the reaction Ir(acac)(CO)2* + O* → Ir(CO)2* + CH3C(O)2CHC(CH3)O* on Ir(100) (acac: acetylacetonate) was studied in RPBE//rev-vdW-DF2 (remark: only an estimate, as no saddle converged), where its activation barrier from the separately adsorbed reactants equals 0.76 eV.
Within r2SCAN+rVV10//rev-vdW-DF2, the reaction MoO2(acac)2* + H* → MoO2(acac)* + Hacac* on Mo(321) precovered with 7.8 H per nm² (1.67 nm² cell, Hacac: acetylacetone (enol), acac: acetylacetonate) (remark: the same calculation in rev-vdW-DF2 missed its lab check on clean surfaces' barriers; the barrier may be far too high, as the path may not begin at the reactant's lowest pose; DFT didn't follow the whole path) is found to have an activation barrier from the separately adsorbed reactants of 1.84 eV.
Within rev-vdW-DF2, the reaction Ru(dmpd)2* + O* → Ru(CH3C(CH)CHC(CH2)CH3)(dmpd)* + OH* on Ru(10-15) precovered with 5.9 O per nm² (1.69 nm² cell, dmpd: 2,4-dimethylpentadienyl) (remark: this method missed its lab check on clean surfaces' barriers; the layer rearranges into a higher form than its reference, and a lower one may exist; the search may have missed a lower arrangement of the layer) is found to have an activation barrier from the separately adsorbed reactants of 1.66 eV.
Within r2SCAN+rVV10//rev-vdW-DF2, the conversion of adsorbed CH3C(O)O and adsorbed oxygen into adsorbed CH2C(O)O and adsorbed OH on Rh(100) (remark: the same calculation in rev-vdW-DF2 missed its lab check) is found to have an activation barrier from the separately adsorbed reactants of 0.92 eV.
NH(ads) + O(ads) → OH(ads) + N(ads) on Si/Ti-terminated Ti5Si3(0001) was studied in optB88-vdW//rev-vdW-DF2 (remark: the same calculation in rev-vdW-DF2 missed its lab check; the program warned about an electronic state; an adsorbed atom has sunk below the surface; a much lower path may exist), where its activation barrier from the separately adsorbed reactants equals 3.48 eV.
Within RPBE//rev-vdW-DF2, the reaction AlH(CH3)2* + CuI* → AlH(CH3)2I* + Cu* on Al/Cu-terminated η2-CuAl(001) (axes b < c < a) is found to have an activation barrier from the separately adsorbed reactants of 1.04 eV.
NH3_ads + O_ads → NH2_ads + OH_ads on mixed Al/Cu-terminated θ-CuAl2(101) was studied in rev-vdW-DF2 (remark: this method missed its lab check; the surface itself rearranges), where its activation barrier from the separately adsorbed reactants equals 0.70 eV.
the reaction Al(C2H5)3I* + ZrI3* → Al(C2H5)2I* + Zr(C2H5)I3* on Al-terminated D023-ZrAl3(110) was studied in optB88-vdW//rev-vdW-DF2 (remark: the same calculation in rev-vdW-DF2 missed its lab check; a reactant or product has no intact minimum), where its activation barrier from the separately adsorbed reactants equals 0.52 eV.